La2Au3Al4Ge in P-4m2, No. 115, neutral interstitial germanium (Ge_i), 30-atom simulation cell, with respect to the elemental phases by HSE06 (remark: doubtful: it includes the strain energy of another functional's geometry) => formation energy 2.29 eV
CuTiO3 in P-1, No. 2 by r²SCAN => calculated max. energy gap near E_F 1.265 eV, calculated energy separation between the highest filled and lowest empty states 1.265 eV
TiWSi4 in C2/m, No. 12 by PET-OMat-S (machine-learned potential) => arithmetic mean of the Voigt and Reuss shear moduli 41.71 GPa, Young's modulus (Voigt–Reuss–Hill average) 113.1 GPa, ν_H 0.355, v_L (polycrystal) 5.297 km/s, shear sound speed (polycrystalline) 2.508 km/s, θ_D^el 345.7 K
ordered Ga0.375Al0.625As in Pm, No. 6, cadmium at the aluminum position (CdAl) (site 2 of 5), 1 in every 10 substituted by PBEsol+D3(BJ) (remark: doubtful: it includes the strain energy of another functional's geometry) => energy of substitution 1.52 eV
Rb2BaCd2SeS3 in Cm, No. 8 by PBEsol => excess enthalpy over a mechanical mixture of C2/m Rb2BaCd2Se4 and C2/m Rb2BaCd2S4 7.602 meV/atom
ZnCd4Se2S3 in C2, No. 5 by PBEsol+D3 (remark: doubtful: it includes the strain energy of another functional's geometry) => excess enthalpy over a mechanical mixture of I-4 ZnCd4Se5 and I-4 ZnCd4S5 3.332 meV/atom
Nb2W2CN3 in P3m1, No. 156 by SCAN+rVV10 => average DOS within approximately ±0.4 eV of the Fermi level 0.254 states/eV per atom
(010)-oriented Ca3Al2Si2 surface in Immm, No. 71, slab thickness = 11.1 Å by HSE06 => WF 3.43 eV